β-Ga<sub>2</sub>O<sub>3</sub> (space group #12), complex formed by a Si-on-Ga substitution and a Zn-on-Ga substitution, charge +1, spin 1/2, on the Ga site with 4 O at a mean 1.84 Å and the Ga site with 4 O at a mean 1.84 Å, about C1 symmetry, nucleus: Ga with 4 O at 1.81 to 1.91 Å, 1.91 Å from the atom with the most spin | PBEsol on HSE06 geometries | quadrupole coupling eQVzz/h of ⁶⁹Ga: 23.6 MHz | net spin on the atom (in its Voronoi cell): -0.003 electrons
wurtzite GaN, complex formed by a B-on-Ga substitution and a Mg-on-Ga substitution, charge 0, spin 1/2, about C1 symmetry, nucleus: Ga with 4 N at 1.92 to 1.94 Å, 1.94 Å from the atom with the most spin | DD-PBE0 on HSE06 geometries | quadrupole coupling eQVzz/h of ⁶⁹Ga: 12.1 MHz | net spin on the atom (in its Voronoi cell): -0.002 electrons
α-quartz SiO<sub>2</sub> (space group #154), complex formed by a Ga-on-Si substitution and a Ge-on-Si substitution, charge 0, spin 1/2, about C1 symmetry, nucleus: Ga with 4 O at 1.75 to 2.01 Å, part of the defect, 2.01 Å from the atom with the most spin | DFT-HSE06 (remark: HSE06, which gave the structure, may spread the hole too far) | quadrupole coupling eQVzz/h of ⁶⁹Ga: 67.4 MHz | field-gradient asymmetry η: 0.14 | net spin on the atom (in its Voronoi cell): -0.008 electrons | net s spin on the atom (in its PAW sphere): -0.003 electrons | net p spin on the atom (in its PAW sphere): -0.008 electrons | net d spin on the atom (in its PAW sphere): -0.001 electrons
InGaZnO<sub>4</sub> (space group #10), complex formed by a Hf-on-In substitution and Zn on the Ga site, Ga and Zn ordered in rows, charge +1, spin 1/2, on the In site with 6 O at a mean 2.19 Å, about Cs symmetry, nucleus: Ga with 5 O at 1.88 to 1.99 Å, 1.94 Å from the atom with the most spin | PBEsol on HSE06 geometries (remark: not a gapped ground state in this method) | quadrupole coupling eQVzz/h of ⁶⁹Ga: 16.6 MHz | net spin on the atom (in its Voronoi cell): -0.005 electrons